Computed values

Within DFT-PBEsol, Hg2Mg2Se3Te (P-4m2) (remark: doubtful: the gap is so narrow that the bands may be inverted) is found to have a direction-averaged hole mass m_h (harmonic mean) of 0.096 m_e. Within r2SCAN+rVV10, RbFeF6 (R-3m) is found to have a direction-averaged hole mass m_h (harmonic mean) of 3.904 m_e and a highest spin moment of any atom of 2.402 μ_B.